Computed values

Calculations on titanium substituting for gallium in indium gallium zinc oxide (ZnInGaO4) (R3m, No. 160) with HSE06 yield a distance from the Ti atom to its nearest neighbour, O (charge +1) of 1.86 Å and a displacement of the Ti atom from the lattice site (charge +1) of 0.01 Å.